Calculated properties

With DFT-PBEsol, we obtain for CaTiO3 perovskite ((001) film clamped to the lattice of SrRuO3, space group Pmn21, pseudocubic axes a ≤ b) (remark: not checked against measurements; the cell is polar, so this may be a frozen ferroelectric's response) an ionic polarisation using formal charges of 23.6 μC cm⁻². Calculations on an O atom (neighbours In at 2.02 Å (which has 5 O), In at 2.06 Å (5 O), In at 2.32 Å (6 O)) in amorphous In-Ga-Zn oxide (In:Ga:Zn = 2:2:1) (defect-free, quenched sample 3, 1 eV broadening, energy scale calibrated to ZnO's measured peak) with r²SCAN with a full core hole (remark: not checked against measurements; a learned potential made the glass) yield an O K-edge absorption cross section at the 1st of 2 peaks of 1.04 Mb and an O K-edge absorption cross section at the 2nd of 2 peaks of 0.55 Mb.